DFT results

Compound	Case	Theory	Remark	Result
gallium(III) nitride	zinc–fluorine complex (Zn_Ga–F_N), charge +1, atom: Zn with 3 N at 1.94 to 1.95 Å and 1 F at 2.43 Å, part of the defect	HSE06 ΔSCF on r2SCAN geometries	such values missed their lab check, which had only other elements	Zn 2p core-level shift with respect to Zn_Ga in the -1 charge state 1.61 eV
amorphous In-Ga-Zn oxide (In:Ga:Zn = 5:1:6)	Zn atom (neighbours O at 1.94, 1.98 and 2.03 Å; H at 1.64 Å; nearest metal Zn at 2.87 Å; 1.64 Å from the defect) at an O vacancy holding one H (charge +1; as H on metal; the missing O was bonded to 1 In and 2 Zn; nearest metals Zn at 1.9 Å, Zn at 2.0 Å, In at 2.3 Å, Zn at 2.8 Å and Zn at 3.1 Å)	LAK ΔSCF on r2SCAN geometries	not checked against measurements; a learned potential made the glass; includes a lasting rearrangement of the glass; without the cell's charged background, about 0.2 eV higher per unit of positive charge	EB(Zn 2p) − ⟨EB(Zn 2p, defect-free film)⟩ 0.18 eV